crystal  symmetry  case  method  net spin moment [Bohr magnetons per atom]
NpAsTe  #129  uniaxially strained by +1% along [001]  r2SCAN+SOC  1.1
CrTi3Se8  #164  -  DFT (LDA)  0.2